Task: estimate the r2SCAN result for TaPd5 (C2/m) (remark: without LO-TO splitting).
Answer: ω_max(Γ) 211 cm-1

Q: What does r2SCAN give for Ti6MoWCo4 (I4/mmm)?
A: The frequency of the lowest Γ-point optical mode (negative values denote imaginary frequencies) is 97.89 cm-1.

Task: estimate the LDA result for PtNO2F6 (Cmmm) (at 1.5 GPa) (remark: doubtful: the run may have ended in a false, metastable or unconverged electronic or spin state).
Answer: volume per atom 10.9 Å³ per atom

Task: estimate the r2SCAN result for Sc3Zr2TiCo6 (Cmmm) (+2.4% biaxial strain in the (001) plane, other dimensions held) (remark: doubtful).
Answer: theoretical bandgap energy 0.00 eV

Task: estimate the PET-OMat-S (machine-learned potential) result for SrYRu2Si2 (P4mm).
Answer: formation energy per atom -0.67 eV/atom

Q: What does PBEsol give for Au2In2B (Immm)?
A: The formation energy per atom is 0.30 eV/atom.

Task: estimate the MACE-MPA-0 (machine-learned potential) result for Mo2Ru4IrAl (R-3m).
Answer: formation energy per atom -0.12 eV/atom

Q: What does DD-RSH-CAM give for HfSnO4 (Cmmm)?
A: The theoretical bandgap energy is 5.55 eV.

Task: estimate the HSE12 result for MgCd3O4 (P-43m) (+0.75% uniaxial strain along [110]) (remark: without LO-TO splitting).
Answer: ω_max(Γ) 511 cm-1

Task: estimate the optB88-vdW result for HfZrAg (P4/nmm).
Answer: near-Fermi-level density of states (DOS, window half-width ≈ 0.2 eV) 0.981 states/eV per atom

Task: estimate the PBEsol+SOC result for Mn2Fe4Al3In3 (I4/mmm).
Answer: magnetic moment 0.98 Bohr magnetons per atom

Task: estimate the PBEsol result for Ti4Ru3Al (Pmmm).
Answer: electron-phonon resistivity at 300 K 30.2 micro-ohm cm

Task: estimate the WC result for TiRhAl5 (P4/mmm).
Answer: near-Fermi-level density of states (DOS, window half-width ≈ 0.2 eV) 0.394 states/eV per atom

Q: What does HSE06 give for orthorhombic nickel monogermanide (Pnma) (-1% uniaxial strain along [001])?
A: The frequency of the lowest Γ-point optical mode (negative values denote imaginary frequencies) is 108.8 cm-1.

Task: estimate the r2SCAN+D3(BJ) result for zirconium(IV) sulfide (R-3m).
Answer: volume per atom 22.9 Å³ per atom

Task: estimate the AM05 result for BaB2HfO6 (R-3c).
Answer: theoretical minimum vertical band gap 4.696 eV